crystal	symmetry	case	method	energy of substitution [eV]
Ge5Si2Sn5	Pm, #6	aluminum on the germanium site (next to 2 Ge and 2 Sn), 1 in 10	GGA-PBEsol	0.19